Computed values

r2SCAN+rVV10 run on clean (100) surface of cubic TaN after uptake of 2.6 H atoms/nm², 0.77 nm² surface cell (remark: r2SCAN+rVV10's magnetism here may be an artefact; the starting surface has a lower form) finished: avg. Bader partial charge prior to modification, surface Ta binding 1 added H = 1.90 e, mean QTAIM (Bader) atomic charge of surface Ta in the modified surface, 1 added H attached = 2.05 e, mean Ta–N back-bond length before modification, for back bonds that stay intact, surface Ta bonded to 1 of the added H = 2.189 angstrom, mean Ta–N back-bond length after modification, intact back bonds of surface Ta bonded to 1 added H = 2.233 angstrom
r2SCAN+rVV10 run on GaN(10-10), with one NH2 on each top Ga and one H on each top N, after replacing 6.1 NH2 per nm² by Cl, 0.99 nm² cell finished: avg. Bader partial charge prior to modification, surface Ga binding 1 added Cl = 1.69 e, mean QTAIM (Bader) atomic charge of surface Ga in the modified surface, 1 added Cl attached = 1.67 e, mean Ga–N back-bond length before modification, for back bonds that stay intact, surface Ga bonded to 1 of the added Cl = 1.954 angstrom, mean Ga–N back-bond length after modification, intact back bonds of surface Ga bonded to 1 added Cl = 1.945 angstrom
r2SCAN+rVV10 run on Au(111) surface carrying 13.7 adsorbed fluorine atoms per nm², with no termination before adsorption, 0.87 nm² surface cell (remark: a rebuilt layer, which a real surface needn't reach) finished: avg. Bader partial charge prior to modification, surface Au binding 1 added F = -0.03 e, mean QTAIM (Bader) atomic charge of surface Au in the modified surface, 1 added F attached = 0.25 e, mean Au–Au back-bond length before modification, for back bonds that stay intact, surface Au bonded to 1 of the added F = 2.906 angstrom, mean Au–Au back-bond length after modification, intact back bonds of surface Au bonded to 1 added F = 2.917 angstrom
r2SCAN+rVV10 run on Mo(211) surface carrying 16.5 adsorbed bromine atoms per nm², with no termination before adsorption, 0.97 nm² surface cell (remark: a rebuilt layer, which a real surface needn't reach; r2SCAN+rVV10's magnetism here may be an artefact) finished: mean q_Bader(Mo) before modification, lifted surface Mo bonded to 4 added Br atoms = -0.16 e, mean net Bader charge after modification, lifted surface Mo atoms bonded to 4 added Br atoms = 1.15 e, mean length before the modification step of the back bonds to molybdenum that remain intact, at a lifted surface molybdenum atom bonded to 4 of the added bromine atoms = 2.723 angstrom, avg. d(Mo–Mo) of intact backbonds after modification (lifted surface Mo bound to 4 added Br) = 3.101 angstrom
r2SCAN+rVV10 run on H-adsorbed β-Si₃N₄(0001) (rearranged, initially bare, 2.7 atoms/nm²), 1.50 nm² surface cell finished: avg. Bader partial charge prior to modification, surface N binding 1 added H = -2.25 e, mean QTAIM (Bader) atomic charge of surface N in the modified surface, 1 added H attached = -1.97 e, mean N–Si back-bond length before modification, for back bonds that stay intact, surface N bonded to 1 of the added H = 1.652 angstrom, mean N–Si back-bond length after modification, intact back bonds of surface N bonded to 1 added H = 1.755 angstrom
r2SCAN+rVV10 run on initially bare α-Al2O3(1-102), after replacing 4.1 O per nm² by 2 Br each, 1.22 nm² cell (remark: a rebuilt layer, which a real surface needn't reach) finished: avg. Bader partial charge prior to modification, surface Al binding 1 added Br = 2.58 e, mean QTAIM (Bader) atomic charge of surface Al in the modified surface, 1 added Br attached = 2.56 e, mean Al–O back-bond length before modification, for back bonds that stay intact, surface Al bonded to 1 of the added Br = 1.896 angstrom, mean Al–O back-bond length after modification, intact back bonds of surface Al bonded to 1 added Br = 1.878 angstrom
r2SCAN+rVV10 run on initially bare anatase TiO2(001), after replacing 3.1 O per nm² by S, 1.28 nm² cell (remark: the starting surface has a lower form) finished: avg. Bader partial charge prior to modification, surface Ti binding 1 added S = 2.29 e, mean QTAIM (Bader) atomic charge of surface Ti in the modified surface, 1 added S attached = 2.23 e, mean Ti–O back-bond length before modification, for back bonds that stay intact, surface Ti bonded to 1 of the added S = 1.941 angstrom, mean Ti–O back-bond length after modification, intact back bonds of surface Ti bonded to 1 added S = 1.912 angstrom